Computed values

HSE06 run on NaIn2UBr6 (space group #146) finished: computed electronic band gap = 2.88 eV
r²SCAN run on Li3CuP3 (space group C2/m) finished: L* (CIELAB colour) = 59, CIE 1976 a* coordinate = -3, b* (CIELAB color) = -1, C* = 3
r²SCAN run on Ca2NiCu3 (space group #194) finished: L* (CIELAB colour) = 82, CIE 1976 a* coordinate = 2, b* (CIELAB color) = 7, C* = 7
r²SCAN run on Sr2InTcO6 (space group #14) finished: ΔEf = -2.37 eV atom⁻¹
r²SCAN run on Y3NiIn5 (space group #189) finished: modulus of rigidity (G) = 47.6 GPa, Young's modulus E = 118 GPa, lateral contraction ratio ν = 0.24, mass per unit volume = 7.07 g/cm3, modulus of hydrostatic compression = 74.3 GPa, universal anisotropy index A^U = 0.37
r²SCAN + SOC run on Na3GaS3 (space group #14) finished: Eg (r2SCAN+SOC) = 3.50 eV
HSE06 run on NaBa2IO6 (space group #225) finished: computed electronic band gap = 4.39 eV
r²SCAN+U+rVV10 run on YMnInBr6 (space group #163) finished: ΔEf = -1.51 eV atom⁻¹
r²SCAN run on LaPdGe (space group #109) finished: ε1 at 633 nm = -3.4, absorptive part ε2 of the complex permittivity for 633 nm light = 9.5
r²SCAN run on V2RhPd6 (space group #12) finished: magnetization M = 0.00 μ_B/atom
HSE06 run on MgFeNpO6 (space group #163) finished: computed Eg^dir = 2.67 eV, computed band gap with SOC = 2.49 eV
r²SCAN run on Zr2Pd3Pt3 (space group Pmmm) finished: optical absorption per unit volume of a small spherical particle in water between 400 and 700 nm = 6.6 μm²/μm³, optical absorption per unit volume of a small spherical particle in water between 700 and 1350 nm = 1.3 μm²/μm³
r²SCAN+U run on Y2NiCoO6 (space group #14) finished: valence band effective density of states Nv at 300 K = 2.8e+19 cm^-3, spacing between the uppermost valence band and the next one of like spin = 0.00 eV, absolute VBM↑–VBM↓ separation = 0.48 eV
r²SCAN+rVV10 shifted to the HSE06 gap run on Cs3ErSc2Te6 (space group #12) (remark: 4f levels left out) finished: computed excess of the optical onset over the energy gap = 0.71 eV, optical absorption edge at 10 μm⁻¹ (direct transitions only) = 2.49 eV, optical absorption coefficient for vertical transitions at a wavelength of 589 nm = 0.00 per μm, ideal solar cell efficiency for a 0.5 μm thick absorber with direct absorption only = 10.0 %
r²SCAN run on Ba2InGaO5 (space group #74) finished: average volume of barium atoms by Bader partitioning = 23.5 Å3, average volume of indium atoms by Bader partitioning = 11.5 Å3, average volume of gallium atoms by Bader partitioning = 9.2 Å3, average volume of oxygen atoms by Bader partitioning = 14.8 Å3
r²SCAN run on Tb2RhSi3 (space group #194) finished: ħω_p (intraband, unscreened) = 2.87 eV, lowest plasmon energy = 16.19 eV, solar absorptance of an opaque sample = 48 %, VLT (10 nm film) = 26 %, width of the hyperbolic frequency range = 0.00 eV, average interband contribution to Im(ε) in the 800–2500 nm range = 25
r²SCAN run on TiFe3Si2 (space group #164) finished: computed electronic band gap = 0.32 eV
r²SCAN run on LiBi2PdO6 (space group #146) finished: electron effective mass = 7.70 m0
r²SCAN+rVV10 shifted to the HSE06 gap run on In2(O2)F6 (space group #69) finished: optical absorption edge at 1 μm⁻¹ (direct transitions only) = 7.44 eV, computed excess of the optical onset over the energy gap = 3.21 eV, optical absorption edge at 10 μm⁻¹ (direct transitions only) = 7.59 eV, optical absorption coefficient for vertical transitions at a wavelength of 589 nm = 0.00 per μm, ideal solar cell efficiency for a 0.5 μm thick absorber with direct absorption only = 0.0 %
r²SCAN+rVV10 run on C12H10Li2O6 (space group #15) finished: shortest H–O distance = 0.97 angstrom, shortest H–C distance = 1.08 angstrom, shortest C–O distance = 1.26 angstrom, nearest-neighbour spacing d(C–C) = 1.37 angstrom, shortest Li–O distance = 1.89 angstrom
r²SCAN run on CrMn2CuN (space group #115) finished: average volume of chromium atoms by Bader partitioning = 11.5 Å3, average volume of manganese atoms by Bader partitioning = 11.6 Å3, average volume of copper atoms by Bader partitioning = 16.5 Å3, average volume of nitrogen atoms by Bader partitioning = 9.5 Å3
r²SCAN run on Mn4Pd5Cu (space group #47) finished: EFG tensor eigenvalue Vzz for Cu = 1.60 ×10²¹ V/m², ηQ(Cu) = 0.56, Cu quadrupolar coupling magnitude = 8.49 MHz, highest NQR transition frequency for Cu = 4.46 MHz
r²SCAN run on AgCu2TaS4 (space group #111) finished: elastic stiffness constant C11 = 86.6 GPa, elastic stiffness constant C12 = 13.9 GPa, elastic stiffness constant C13 = 11.8 GPa, elastic stiffness constant C33 = 68.4 GPa, elastic stiffness constant C44 = 11.4 GPa, elastic stiffness constant C66 = 18.9 GPa
r²SCAN run on Co3Zn (space group #123) finished: bulk modulus K = 178 GPa
r²SCAN run on Sc3Ni2IrSn3 (space group P-62m) finished: ΔEf = -0.70 eV atom⁻¹
r²SCAN run on Ba2Co4Si5 (space group #63) finished: Ba 5p electron count per atom (filled states) = 5.9, DOS-weighted average of E − E_VBM over occupied Ba 5p states = -13.13 eV, Co 3d electron count per atom (filled states) = 8.0, DOS-weighted average of E − E_VBM over occupied Co 3d states = -1.95 eV, Si 3p electron count per atom (filled states) = 3.1, DOS-weighted average of E − E_VBM over occupied Si 3p states = -3.27 eV
r²SCAN run on Zr4PtCu (space group #123) finished: optical absorption per unit volume of a small spherical particle in water between 400 and 700 nm = 13 μm²/μm³, optical absorption per unit volume of a small spherical particle in water between 700 and 1350 nm = 4.5 μm²/μm³
r²SCAN+rVV10 run on AgSb4 (space group #14) finished: EFG tensor eigenvalue Vzz for Ag = 4.17 ×10²¹ V/m², ηQ(Ag) = 0.59
r²SCAN+rVV10 run on Y8GaP3Te4 (space group #166) finished: modulus of rigidity (G) = 47.6 GPa, Young's modulus E = 117 GPa, lateral contraction ratio ν = 0.23, mass per unit volume = 5.49 g/cm3, modulus of hydrostatic compression = 73.4 GPa, universal anisotropy index A^U = 0.78
r²SCAN run on Zn2Ga8Al (space group #12) finished: mean Bader effective charge QB of Zn = -0.13 e, mean Bader effective charge QB of Ga = -0.12 e, mean Bader effective charge QB of Al = 1.21 e
r²SCAN run on Gd3ONSe2 (space group #12) finished: elastic stiffness constant C46 = 9.1 GPa
r²SCAN+rVV10 run on InCrTe3 (space group #11) finished: mean Bader effective charge QB of In = 0.83 e, mean Bader effective charge QB of Cr = 1.02 e, mean Bader effective charge QB of Te = -0.62 e